Sr-substituted polar orthorhombic Hf₀.₅Zr₀.₅O₂ with Sr on 6.25% of cation sites and 3.12% of the O sites vacant to compensate it, (111) film at +2% biaxial strain, one quasi-random Hf15Zr15Sr2O62 cell, uniform polarization reversal with oxygen crossing the cation planes, through Pbcm / HSE06 on r²SCAN+rVV10 geometries (remark: not checked against measurements) / switching barrier 161.3 meV per formula unit
bare CoSi2(111), ending in a Si-Co-Si trilayer, surface Si atom (bonded to 4 Co and 2 Si, and to Ru of the adsorbate; 1.5 Å below the adsorbate-free surface's top heavy atom) beside reacted RuO4 (split into O3Ru (on Co and Si) and O (on Co and Si)), coverage 0.91 per nm² / r²SCAN ΔSCF on r²SCAN+rVV10 geometries (remark: its lab check passed, but had no case like this; other products may be lower) / core-level Si 2p3/2 binding energy (from the Fermi level, calibrated to one measured line) 99.60 eV / core-level Si 2p3/2 binding-energy shift (relative to the substrate's own line) 0.21 eV / initial-state part of the Si 2p3/2 shift (relative to the substrate's own line) 0.17 eV / final-state (screening) part of the Si 2p3/2 shift (relative to the substrate's own line) 0.04 eV
monoclinic HfO2 (P21/c), S on O's site next to W on Hf's site, charge +1, spin 1/2, on the O site with 4 Hf at a mean 2.20 Å, about C1 symmetry / PBEsol on HSE06 geometries / net spin on all the Hf atoms 0.07 electrons / net spin on all the O atoms 0.22 electrons / net spin on all the S atoms 0.04 electrons / net spin on all the W atoms 0.66 electrons
missing O atom near the interface of amorphous Al₂O₃ with amorphous SiO₂, 2.6 Å into the amorphous Al2O3 from interface 1 / TASK (remark: one site in one model; a metastable level in HSE06; the glass itself may hold the carrier; includes a wider rearrangement of the stack; the same calculation in HSE06 missed its lab check) / transition level above valence band of amorphous Al2O3 (0/-1) 5.17 eV